First-principles data

Formula, Space group, Case, Method, Remark, Result, lab value
NiAlF5, C2/m, "Si substituting for Al, 1 in 4", PBEsol, -, lattice constant a 7.111 Å; lattice constant b 7.378 Å; lattice constant c 3.541 Å; mean distance from the doped site to its 6 nearest neighbours 1.693 Å; change in volume per atom 0.893 %, -
SbSeI, Pnma, "Te substituting for I, 25% Te", r2SCAN+D4, -, calculated widest gap near the Fermi level 1.240 eV; calculated gap between filled and empty levels 0.000 eV, "undoped SbSeI (SbSI type, Pnma): band gap 1.61 eV"
HfN, P6_3/mmc, "(10-10) surface, 10.8 Å thick film", r2SCAN, -, density of states within about 0.2 eV of the Fermi level 0.360 states/eV per atom, -
Ti3Al2N5, C2/m, -, LDA, doubtful: it includes the strain energy of another functional's geometry, formation energy -2.12 eV per atom, -
marcasite-type FeSe2, Pnnm, "Co substituting for Fe, 1 in 8", MACE-MPA-0+D3(BJ) (machine-learned potential), -, substitution energy 0.17 eV, -
Hf2ZrSe3Te3, Cm, "atomically thin sheet, layer number N = 1", r2SCAN, -, work function 4.90 eV, -
Li2AuGa, F-43m, -, r2SCAN, -, density of states within about 0.4 eV of the Fermi level 0.291 states/eV per atom, -
Mg4Se3S, Pm-3m, -, GW (G0W0 from PBE), -, calculated band gap 2.97 eV, -
In2Al3As5, R3m, "(11-20) surface, 8.3 Å thick film", PBEsol, -, electron affinity 4.14 eV, -
Te, Cmmm, "(100) surface, 9.0 Å film", optB88-vdW, -, calculated band gap 0.00 eV, bulk Te (P3121): band gap 0.33 eV (0 K)
InAlAs2, P3m1, "(11-20) surface, 4.1 Å thick film", MACE-MPA-0+D3(BJ) (machine-learned potential), -, surface energy 0.65 J/m², -
Ni6AuCu2Sn3, P-3m1, -, PBE, -, density of states within about 0.4 eV of the Fermi level 0.533 states/eV per atom, -
ZnSiN2, R3m, "Cu substituting for Zn, 1 in 7", PBE0, -, calculated widest gap near the Fermi level 1.131 eV; calculated gap between filled and empty levels 0.000 eV; net spin moment of the cell 0.999 μB; largest spin moment on one atom 0.371 μB, -
Pt2GeSi, Pmn2_1, "gallium incorporated on the germanium sublattice (Ga_Ge), 1 in every 8 substituted", PBE, doubtful: it includes the strain energy of another functional's geometry, substitution energy -0.70 eV, -
PdAuSn8, C222, "(010) surface, 17.4 Å thick film", PBE, -, work function 4.10 eV, -
LaYAl2O6, R32, "neutral lanthanum antisite on the yttrium site (La_Y), 40-atom host supercell, chemical potentials taken from the elemental phases", PBEsol, -, formation energy -0.05 eV, -
In3GaAlSb5, R3m, "hafnium incorporated on the indium sublattice (Hf_In) (site 2 of 3), 1 in every 12 substituted", PBEsol, "doubtful: the moment doesn't fit the electron count, so bands are partly filled on this k-mesh", net spin moment of the cell 0.738 μB; largest spin moment on one atom 0.230 μB, -
GaAlAs2, Cm, "(010) surface, 6.0 Å thick film", MS2, doubtful: it includes the strain energy of another functional's geometry, surface energy 0.84 J/m², -
diamond cubic Si, Fd-3m, "P substituting for Si, 1.85% P", r2SCAN, -, lattice constant a 5.437 Å; mean distance from the doped site to its 4 nearest neighbours 2.355 Å; change in volume per atom -0.408 %, -
CrPS4, C2/m, "atomically thin sheet, 2 monolayers", rev-vdW-DF2, -, cleavage energy 0.31 J/m², -
TiNbSi4, F222, -, PET-OMat-S (machine-learned potential), -, lowest optical phonon at the zone centre (negative if imaginary) 192.2 cm⁻¹, -
beta′-MoO3, -, "vanadium incorporated on the molybdenum sublattice (site 2 of 2), 1 in every 8 substituted", PBE+U, "doubtful: the moment doesn't fit the electron count, so bands are partly filled on this k-mesh", net spin moment of the cell 0.552 μB; largest spin moment on one atom 0.118 μB, -
monoclinic ZrO2, -, "(010) surface, 7.9 Å thick film", SevenNet-l3i5 (machine-learned potential), -, surface energy 2.00 J/m², "ZrO2 (monoclinic, P21/c): mean surface energy 1.9 J/m² (surface enthalpy, derived from calorimetric data)"
InGa2Al2As5, R3m, -, PET-MAD-S 1.6+D3(BJ) (machine-learned potential), -, shear modulus (Hill average) 36.50 GPa; Young's modulus (Hill average) 92.34 GPa; elastic constant C11 120.3 GPa; elastic constant C12 40.58 GPa; elastic constant C13 33.36 GPa; elastic constant C33 133.8 GPa, -